DFT results

According to r2SCAN+rVV10, wolframite TaInO4 (space group P2/c) has a heat of formation of -2.7 eV atom⁻¹.

At the r²SCAN level, Na3Al2As3 (space group Pmmn) shows a heat of formation of -0.6 eV atom⁻¹.

At the r²SCAN level, Ir2NbGa (space group I4/mmm) shows a heat of formation of -0.6 eV atom⁻¹.

At the r2SCAN+rVV10 level, CdAg2I4 (space group I-42m) shows a heat of formation of -0.4 eV atom⁻¹.

At the r²SCAN level, PbCs2GeCl6 (space group Pc) shows a heat of formation of -1.6 eV atom⁻¹.

At the r²SCAN level, OsGa2 (space group I4/mmm) shows a heat of formation of -0.2 eV atom⁻¹.

According to r2SCAN+rVV10, TaBaO3 (space group Pm-3m) has a heat of formation of -3.2 eV atom⁻¹.

At the r²SCAN level, TiNb2Al (space group P42/mmc) shows a heat of formation of -0.2 eV atom⁻¹.

At the PBEsol level, GaLuLa6 (space group Fm-3m) shows a heat of formation of -0.1 eV atom⁻¹.

According to r²SCAN, Hg3Ca (space group Pm-3m) has a heat of formation of -0.4 eV atom⁻¹. Measurements on Hg3Ca (P63/mmc) find a formation enthalpy of -180 kJ/mol, or -0.466 eV/atom (298 K, Knudsen effusion mass spectrometry).

At the r2SCAN+rVV10 level, BiCs2Br6 (space group Fm-3m) shows a heat of formation of -1.3 eV atom⁻¹.

According to PBE, MgH (space group Fm-3m) has a heat of formation of 0.2 eV atom⁻¹.

According to r²SCAN, La4O4Se3 (space group Amm2) has a heat of formation of -3.1 eV atom⁻¹.

At the r2SCAN+rVV10 level, BeICl (space group C2/c) shows a heat of formation of -1.2 eV atom⁻¹.

At the r2SCAN+rVV10 level, PdMg2BaH8 (space group P-3m1) shows a heat of formation of -0.3 eV atom⁻¹.

According to r²SCAN, Cu2SrSb2 (space group P4/nmm) has a heat of formation of -0.5 eV atom⁻¹.

According to r2SCAN+rVV10, HBTeO4 (space group P1) has a heat of formation of -1.6 eV atom⁻¹.

According to r²SCAN, TiNaKO3 (space group I4mm) has a heat of formation of -2.6 eV atom⁻¹.

According to r²SCAN, Ta2Cd2Mg2O9 (space group P-3c1) has a heat of formation of -2.6 eV atom⁻¹.

At the r2SCAN+D4 level, LiGaC2N4 (space group C2/m) shows a heat of formation of -0.3 eV atom⁻¹.

At the r2SCAN+rVV10 level, ZnCs2SiTe4 (space group I-42m) shows a heat of formation of -0.8 eV atom⁻¹.

At the HSE06 level, spinel MgSc2Se4 (space group Fd-3m) shows a heat of formation of -1.8 eV atom⁻¹.

At the HSE06 level, SnAlSbO6 (space group P312) shows a heat of formation of -1.9 eV atom⁻¹.

At the r²SCAN level, KCa4(BO3)3 (space group Amm2) shows a heat of formation of -3.0 eV atom⁻¹.